Calculated properties

Formula  Symmetry  Method  Result
NaCaSbO4  Pbcn  r2SCAN  net spin moment 0.00 Bohr magnetons per atom
Ni5Cd2GeB2  P4/mbm  r2SCAN  theoretical density 8.87 g cm⁻³; decomposition energy (negative if stable) 121 meV atom⁻¹; atomization energy per atom 4.28 eV atom⁻¹; N(EF) 0.44 per eV per atom
BaPd (21-30)  P6_3/mmc  r2SCAN  work function 2.23 eV
BeV2F12  P21  r2SCAN+U+rVV10  net spin moment 0.00 Bohr magnetons per atom
CdF6HgK2  P2_1/c  r2SCAN+rVV10  computed bandgap 2.59 eV
In2O4Sn  Fd-3m  r2SCAN  average surface energy γ_avg of the Wulff particle 0.45 J m⁻²; area fraction of the dominant facet family in the Wulff shape 62 %; Wulff shape flatness 1; elongation of the equilibrium crystal shape 1; sphericity of the equilibrium crystal shape 0.94; 5 nm particle formation energy -1.513 eV atom⁻¹
KLa2AgTe4  P21/c  r2SCAN  computed minimum direct energy gap 1.84 eV; computed E_gap with SO coupling 1.57 eV
Be17Ca12O29  F-43m  r2SCAN  net spin moment 0.00 Bohr magnetons per atom